{"compound": "diiron silicide", "space_group": "No. 164", "method": "PET-OMat-S (machine-learned potential)", "formation energy [eV per atom]": -0.38, "expt.": "Fe2Si (phase not stated): formation enthalpy -77.9 kJ/mol"}
{"compound": "Li4PbP2", "space_group": "No. 166", "method": "MACE-MPA-0 (machine-learned potential)", "remark": "without LO-TO splitting", "highest-frequency Γ mode without LO–TO splitting [cm-1]": 379}
{"compound": "Rb2ZnSnTe4", "space_group": "No. 121", "method": "GGA-PBEsol", "K0 [GPa]": 19}
{"compound": "InGa3Te2Se2", "space_group": "No. 8", "system": "-1% axial strain in the [010] direction", "method": "rev-vdW-DF2", "E(ε) − E(0) [meV atom⁻¹]": 0.594, "axial stress under uniaxial loading (tensile positive) [GPa]": -0.613}